Calculated properties

| Formula | Space group | System | Method | Remark | Result |
|---|---|---|---|---|---|
| individual V atom on a free-standing 1H-WSe2 monolayer in which O occupies one Se site of the upper Se plane | - | - | RPBE on r2SCAN+rVV10 geometries | the same calculation in r2SCAN+rVV10 missed its lab check; a lower state that displaces an atom of the sheet isn't counted | binding energy at the most stable site, relative to the free atom (positive = bound) 1.55 eV; energy at the most stable site relative to an adatom on the pristine sheet -0.39 eV |
| bare rutile SnO2(110) | - | ordered monolayer of the sulfonic acid C12H26O3S (R-SO3H → RSO3* + H*, R = dodecyl, H* on a surface anion) | optB88-vdW on rev-vdW-DF2 geometries | this kind of calculation missed its lab check; sensitive to the slab's thickness; at one density or more, not every molecule is bonded to the surface | SAM packing density with the lowest energy per adsorbate (2.33 vs 3.11 vs 4.66) 2.33 molecules/nm² |
| reaction Ir(CH2CHCHCH2)(Cp)* + O* → Ir(CH2CHCCH2)(Cp)* + OH* on Ir(111) precovered with 7.4 O per nm² | - | 1.61 nm² of surface per periodic cell | harmonic transition-state theory on rev-vdW-DF2 | this method missed its lab check on clean surfaces' barriers; the barrier may be too high, as the path starts above the reactants' lowest state; a lower path, on which other bonds change too, may exist; may be too fast, as any rise to the separated fragments isn't counted | log₁₀(k1/s⁻¹), forward step, per site with θ = 1 for each adsorbed reactant, T = 200 °C -1.3; log₁₀(k1/s⁻¹), forward step, per site with θ = 1 for each adsorbed reactant, T = 300 °C 1.4; log₁₀(k1/s⁻¹), forward step, per site with θ = 1 for each adsorbed reactant, T = 400 °C 3.3 |
| Hf1 O4 Zr1 | Pc, no. 7 | complex formed by oxygen-site carbon and hafnium-site silicon, polar orthorhombic phase, Hf and Zr in alternate (001) planes, charge +1, spin 1/2, on the O site with 2 Hf and 1 Zr at a mean 2.11 Å, about C1 symmetry, nucleus: Zr with 7 O at 2.02 to 2.87 Å and 1 C at 2.45 Å, 2.45 Å from the atom with the most spin | DD-PBE0 on HSE06 geometries | - | ∫(ρ↑ − ρ↓) dV over the atom's Voronoi cell -0.009 electrons |